Simulation summary

| compound | symmetry | system | theory | work function [eV] |
|---|---|---|---|---|
| NbV5 | P-3m1 | (10-10) surface, 11.1 Å film | AM05 | 3.26 |